First-principles data

Within BEEF-vdW, Pd6PtGe4 (palladium platinum germanide) (P3m1, trigonal) (remark: doubtful: it includes the strain energy of another functional's geometry) is found to have an E_form of -0.32 eV/atom.
LaZr intermetallic (Pm-3m, cubic) was studied in HSE06 hybrid DFT, where its E_form equals 0.38 eV/atom.
Within GGA-PBEsol, BaZrSn2O6 (barium zirconium tin oxide) (P4mm, tetragonal) is found to have an E_form of -2.41 eV/atom.
NbWS2Se2 (P-3m1, trigonal) was studied in DFT-LDA, where its E_form equals -0.90 eV/atom.
Lu3RhO (lutetium rhodium oxide) (R-3c, rhombohedral) was studied in MS1 (remark: doubtful: it includes the strain energy of another functional's geometry), where its E_form equals -1.55 eV/atom.
W2CoPd2Si4 (P3m1) was studied in DFT-LDA, where its E_form equals 0.04 eV/atom.
SnPb2O4 (Pmc21) was studied in GGA-PBEsol, where its E_form equals -1.13 eV/atom.
SnAu2F8 (tin gold fluoride) (P-1, triclinic) was studied in rev-vdW-DF2, where its E_form equals -1.60 eV/atom.
Within GGA-PBEsol, Cr5Au3 intermetallic (P4/mmm, tetragonal) (remark: doubtful) is found to have an E_form of 0.28 eV/atom.
Within GGA-PBEsol, LaNiRuIn2 (P4/nmm) is found to have an E_form of -0.23 eV/atom.
Sc3CoGa3Ge2 (scandium cobalt gallium germanide) (P-62m, hexagonal) was studied in PET-OMat-S (machine-learned potential), where its E_form equals -0.67 eV/atom.
Mg5ZnS4TeSe (Pm, monoclinic) was studied in PET-MAD-S 1.6 (machine-learned potential), where its E_form equals -1.41 eV/atom.